Simulation summary

CuAg7P8N16 (space group No. 81) by r2SCANh -> volume per atom 11 Å³ per atom
Sc3Te4 (space group No. 65) by r2SCAN+rVV10 -> volume per atom 28 Å³ per atom
Ag2FeS3 (space group Cc) by r2SCAN -> volume per atom 21 Å³ per atom
SrCaSn2Se2S2 (space group I4/mmm) by r2SCAN -> volume per atom 26 Å³ per atom